- wurtzite ZnO co-doped with Na (16.7% of cation sites) and In (16.7% of cation sites), no applied stress, one SQS realization with cell contents Zn32Na8In8O48: LDA (remark: not checked against measurements) a 3.305 Å, cell parameter c 5.226 Å
- Ge-substituted perovskite BaZrO3 (1 Ge on Zr sites per 8 formula units), stress-free, space group Pm-3m, pseudocubic axes a ≤ b ≤ c: r2SCAN+rVV10 (remark: not checked against measurements; its symmetry isn't settled) lattice constant a 4.160 Å, cell length b 4.160 Å, unit-cell edge length c 4.160 Å, cell volume divided by the number of formula units 71.98 Å³, ⟨B–X–B⟩ angle (B = octahedral cation, X = bridging anion) 180.0 deg
- zinc blende AlN with Ga on 4.17% of the cation sites and Y on 4.17% of the cation sites, stress-free, one quasi-random Al44Ga2Y2N48 cell: LDA (remark: not checked against measurements) a 4.382 Å
- 8-formula-unit perovskite SrZrO3 cell containing 2 Y in place of Sr and 1 vacant Sr site, most stable of the arrangements considered, mechanically free, symmetry Pm, pseudocubic a, b, c from shortest to longest: PBEsol (remark: not checked against measurements) lattice constant a 4.028 Å, cell length b 4.055 Å, unit-cell edge length c 4.065 Å, cell volume divided by the number of formula units 66.39 Å³, ⟨B–X–B⟩ angle (B = octahedral cation, X = bridging anion) 151.1 deg, greatest deviation of any interaxial angle from 90° 1.2 deg
- NaCl-type AlN with 4.17% Be and 4.17% Si substitution on the cation sublattice, no applied stress, one SQS realization with cell contents Al44Be2Si2N48: LDA (remark: not checked against measurements) a 3.998 Å
- BaTiO3/CaTiO3 superlattice (perovskite structure, (111) orientation), period of 3 + 1 cation planes, relaxed to zero stress, space group P1, axes a_pc ≤ b_pc ≤ c_pc: PBEsol (remark: not checked against measurements) lattice constant a 3.918 Å, cell length b 3.927 Å, unit-cell edge length c 4.049 Å, cell volume divided by the number of formula units 62.30 Å³, ⟨B–X–B⟩ angle (B = octahedral cation, X = bridging anion) 170.9 deg, greatest deviation of any interaxial angle from 90° 0.3 deg
- WSe2 (P63/mmc), 2H polytype: rev-vdW-DF2 lattice constant a 3.304 Å, cell parameter along the c axis 13.230 Å
- polar orthorhombic (Pca21) Hf0.5Zr0.5O2 with Al on 6.25% of the cation sites and F on 3.12% of the anion sites, stress-free, one quasi-random Hf15Zr15Al2O62F2 cell: r2SCAN (remark: not checked against measurements) a 5.281 Å, b-axis length 5.027 Å, cell parameter c 5.071 Å
- perovskite SrZrO3 with 1 Sc and 1 Nb both substituting for Zr per 8 formula units, lowest-energy configuration found, zero stress, space group P-1, pseudocubic axes with a ≤ b ≤ c: r2SCAN+rVV10 (remark: not checked against measurements) lattice constant a 4.078 Å, cell length b 4.082 Å, unit-cell edge length c 4.084 Å, cell volume divided by the number of formula units 68.00 Å³, ⟨B–X–B⟩ angle (B = octahedral cation, X = bridging anion) 156.8 deg, greatest deviation of any interaxial angle from 90° 0.3 deg
- Pca2₁ HfO2 with Sc on 3.12% and P on 3.12% of the cation sites, no applied stress, one SQS realization with cell contents Hf30ScPO64: HSE06 (remark: not checked against measurements) a 5.256 Å, b-axis length 5.034 Å, cell parameter c 5.070 Å
- halite-structured Al0.75Sc0.25N with a cation-site Si occupancy of 4.17% and an anion-site C occupancy of 4.17%, no applied stress, one SQS realization with cell contents Al34Sc12Si2C2N46: r2SCAN (remark: not checked against measurements) a 4.181 Å
- AlN in the flat-layer P6_3/mmc-type hexagonal structure (planarity imposed), with Zn on 25% and Mo on 8.33% of cation sites, no applied stress, one SQS realization with cell contents Al32Zn12Mo4N48: PBEsol (remark: not checked against measurements; an electronic state is unsure) a 3.341 Å, cell parameter c 4.315 Å